When Na diffusion via vacancies in RhAl (rhodium aluminide) (space group Pm-3m, #221) (occupying the Rh lattice site, associated with a missing Rh atom) is calculated with optB86b-vdW on r2SCAN geometries (remark: the same calculation in r2SCAN missed its lab check; an upper bound), the diffusion activation energy at constant vacancy concentration is 3.20 eV. When Ag diffusion via vacancies in RuTi (space group Pm-3m, #221) (occupying the Ru lattice site, associated with a missing Ru atom) is calculated with r2SCAN (remark: this method missed its lab check; an upper bound), the diffusion activation energy at constant vacancy concentration is 3.90 eV.